Simulation summary

## MoO2Cl2 adsorbed on Mo(110) precovered with 5.3 H per nm², 1.12 nm² cell
rev-vdW-DF2 results
remark: it may split as it lands
minimum Mo(ads)-Mo(surf) bond distance: 2.29 angstrom
nearest-neighbour Cl_ads–Mo_surf distance: 2.58 angstrom
nearest-neighbour O_ads–Mo_surf distance: 2.06 angstrom
maximum Mo-Cl bond length within the adsorbate: 2.60 angstrom
maximum Mo-O bond length within the adsorbate: 2.14 angstrom